orthorhombic La3Mg7In4 [Immm], (011) surface; r2SCAN+rVV10; surface energy 1.0 J/m2
monoclinic CdSiAsP [Cc], temperature: 300; Boltzmann equation in r2SCAN; average lattice thermal conductivity at 300 K (r2SCAN) 10.24 W/m·K; smallest eigenvalue of the κL tensor at 300 K (r2SCAN-BTE) 9.62 W/m·K; κL anisotropy (max/min) at 300 K from the r²SCAN phonon BTE 1.12; average frequency-normalised phonon linewidth at 300 K (Boltzmann transport, r2SCAN) 0.91 %; wave-like tunneling fraction of the lattice thermal conductivity at 300 K from the Boltzmann transport equation with r2SCAN 0.52 %
rhombohedral Li3Cd2In3 [R3m]; r2SCAN+rVV10; G-modulus 11 GPa; elastic modulus (E) 29 GPa
HfPdAu2 [Pmmn]; r2SCAN; bulk modulus 175 GPa
Li2ZnSiTe4 [I-42m]; an optimally tuned hybrid with spin-orbit coupling; calculated band-gap energy 2.0 eV
Ti2VIn [P4/mmm]; r2SCAN; V/N 17 Å3/atom
orthorhombic Pd3S [Cmcm], (001) surface; r2SCAN+rVV10; surface energy 1.3 J/m2
monoclinic GaSiO3 [C2/c], (100) surface; r2SCAN; surface energy 0.9 J/m2